a-InGaZnO4 (cooling rate 270 K/ps), O atom (bonded to 4 Zn; 3.50 Å from the defect) at an O vacancy (charge +2; the missing O was bonded to 1 In, 1 Ga and 2 Zn; nearest metals Zn at 1.6 Å, In at 2.3 Å, Zn at 2.3 Å, Ga at 2.7 Å and In at 3.4 Å) by HSE06 on r²SCAN geometries (remark: such values missed their lab check; a learned potential made the glass) => ¹⁷O C_Q 3.34 MHz
CHNH2 adsorbate on Ni(111) by optB88-vdW//rev-vdW-DF2 (remark: the same calculation in rev-vdW-DF2 missed its lab check) => formation energy relative to CH4(g), NH3(g) and H2(g) 1.07 eV
α-quartz silica (P3221, no. 154), F atom occupying an O lattice site paired with interstitial H, ground-state structure at each charge state q by DFT-HSE06 (remark: the pair may not be bound; energies and stresses disagree on it; not checked against measurements) => pressure coefficient of the (0/-2) charge transition level with respect to the valence band edge -35 meV/GPa, pressure coefficient of the (0/-2) transition level relative to the conduction band, as depth below the CBM 140 meV/GPa
wz-AlN with Sc on 25% of all cation sites, ordered into alternate cation layers along c, single-domain configuration, supercell of Al36Sc12N48, σij = 0 for all components by DFT-r2SCAN => piezoelectric strain constant d33 10.3 pm/V, piezoelectric strain constant d31 -4.0 pm/V, piezoelectric strain constant d15 -3.0 pm/V, d33,f of a substrate-clamped film along the c axis 6.62 pm/V
reaction HI* → H* + I* on Sc/Si-terminated ScSi(010) (axes c < a < b) by r²SCAN+rVV10//rev-vdW-DF2 (remark: the same calculation in rev-vdW-DF2 missed its lab check; the saddle is mainly another motion than the bond's breaking) => Ea from the adsorbed reactant 0.13 eV, apparent activation energy relative to the gas-phase reactant -0.57 eV
gas-phase reaction GeH3(OEt) → GeH2(OEt) + H by ωB97M(2)//PBE0-D3(BJ) => bond dissociation enthalpy, ΔH_298 349.6 kJ mol⁻¹
Sc-doped, O-deficient Pca2_1 Hf0.5Zr0.5O2 with Sc on 6.25% of cation sites and O vacancies on 1.56% (charge-compensating) plus 1.56% (uncompensated) of the O sites, no applied stress, Hf15Zr15Sc2O62 quasirandom supercell (one configuration), homogeneous reversal via polar-spacer layer interchange by DFT-r2SCAN (remark: not checked against measurements) => energy of the switched state referenced to the as-built state, dopants staying on the same sites 17.9 meV per formula unit, c-axis spontaneous polarization, half the polarization change on switching 46.4 μC/cm2
zincblende GeSi, Sn atom occupying a Si lattice site, ordered host, 1×10²⁰ defects per cm³ in charge state 0 by HSE06 (partly with r²SCAN force constants) + T-matrix and Boltzmann transport (remark: the same calculation in r2SCAN missed its lab check; the real, disordered material conducts heat much less well) => phononic thermal conductivity kph at 200 K 76.7 W/(m·K), phononic thermal conductivity kph at 400 K 44.6 W/(m·K), phononic thermal conductivity kph at 600 K 33.2 W/(m·K)